Simulation summary

Crystal, Case, Theory, Remark, Thermochemical onset at 0 K [eV]
PHF + H⁻ channel of DEA to gaseous PH2F, -, CCSD(T)//ωB97X-D3(BJ), not checked against measurements, 2.59
fragmentation of a free VH molecule into the V⁻ anion and atomic hydrogen upon electron capture, -, PBE0-D3(BJ)//ωB97X-D3(BJ), not checked against measurements, 2.04
the gas-phase dissociative electron attachment e⁻ + NsBu2 → CH3CH2CH(CH3)N⁻ + CH3CHCH2CH3, parent molecule: di-sec-butylaminyl radical, PBE0-D3(BJ)//ωB97X-D3(BJ), not checked against measurements, 2.77
gas-phase ion-pair formation e⁻ + PhCF3 → C7H4F3⁺ (SMILES FC(F)(F)c1[c]cccc1) + H⁻ + e⁻, parent molecule: trifluoromethylbenzene, r²SCAN-D4//ωB97X-D3(BJ), not checked against measurements, 12.70
electron-induced heterolytic cleavage of gas-phase B(NH2) into the B cation and the NH2 anion, -, r²SCAN-D4//ωB97X-D3(BJ), not checked against measurements, 13.66
gas-phase dissociative electron attachment e⁻ + SiMe3(NHMe) → SiMe2(NHMe)⁻ + CH3, -, B2GP-PLYP-D3(BJ)//ωB97X-D3(BJ), not checked against measurements, 3.12
the gas-phase dissociative ionization e⁻ + W(CO)5(N2) → W(CO)5 + N2⁺ + 2 e⁻, -, r²SCAN-D4//ωB97X-D3(BJ), not checked against measurements, 16.69
gas-phase dissociative electron attachment e⁻ + SbCl2(NMe2) → SbCl2⁻ + NMe2, -, PBE0-D3(BJ)//ωB97X-D3(BJ), not checked against measurements; a ground state's spin is unsure, 0.50
gas-phase dissociative electron attachment e⁻ + Sn(OH)(dmamp) → Sn(OH)⁻ + dmamp, dmamp: 1-dimethylamino-2-methyl-2-propoxo, ωB97M-V//ωB97X-D3(BJ), not checked against measurements, 3.42
reaction MoF5(NCO)(g) + e⁻ → MoF5⁺(g) + NCO⁻(g) + e⁻, -, r²SCAN-D4//ωB97X-D3(BJ), not checked against measurements, 9.16
gas-phase ion-pair formation e⁻ + InMe(O2CH) → In(O2CH)⁺ + CH3⁻ + e⁻, -, CCSD(T)//ωB97X-D3(BJ), not checked against measurements, 9.76
"ionizing electron–Hf(OH)2 collision in the gas phase that yields the Hf(OH) cation, a neutral OH fragment and 2 free electrons", -, PBE0-D3(BJ)//ωB97X-D3(BJ), not checked against measurements, 11.88